DFT results

Calculations on a neutral I-on-Br antisite (site 1 of 2) in PtBr2I2 [P-1] (30-atom cell) with HSE06+D3(BJ) yield a calculated maximum bandgap in the neighbourhood of the Fermi energy of 1.603 eV and a calculated E_gap (HOMO-LUMO) of 1.603 eV.

Calculations on Au₂SnBi [P6̄m2] with PET-OMAD-S (machine-learned potential) yield a K0 of 84 GPa.

Calculations on the (100) surface of FeCoNi3 [I4mm] (6.1 Å film) with r2SCAN yield a surface energy σ of 2.5 J/m².

With PBEsol+D3(BJ), we obtain for Sr2MgCu3As4 [C222] a density of states within about 0.4 eV of the Fermi energy of 0.171 states/eV per atom.

With HISS, we obtain for the (100) surface of FeCoPtNi [I-4m2] (5.5 Å film) (remark: doubtful: the cells may be in different spin or electronic states, so their differences needn't come from the stated change) a density of states within about 0.2 eV of the Fermi energy of 0.203 states/eV per atom and an electron spin polarization in an energy window around EF of 9.22 %.

With HISS, we obtain for Hf4ZrCo5 [P4/mmm] a calculated energy gap of 0.0 eV.

With HSE06+D3(BJ), we obtain for Te on the Se site (Te_Se) (site 1 of 4) in TiZr₂TaSe₈ [C2/m] (1/16 substitution) an energy of substitution of 0.6 eV.

Calculations on a (1 0 0)-oriented surface of KHSe₃ [P1̄] (d_slab = 12.6 Å) with LDA yield an ionisation energy of 4.9 eV.

Calculations on Sr₂Ag₂ZrS₅ [C2/m] with HISS yield a calculated energy gap of 1.6 eV.

With r2SCAN, we obtain for LaIrAuGa₂ [P4/nmm] a lattice parameter a of 4.347 Å, a unit-cell parameter c of 10.55 Å, a density of 11.12 g/cm³, a mean NN distance of 2.679 Å and a minimum atomic pair distance r_min of 2.465 Å.

With HSE06, we obtain for a (1 0 1)-oriented surface of L10 VPt (d_slab = 11.0 Å) a vacuum work function of 5.0 eV.

Calculations on Ir₂Sb₂SeS [P2₁] with r2SCAN yield a ΔH_mix relative to IrSbSe (P213) and IrSbS (P213) of 11.38 meV/atom.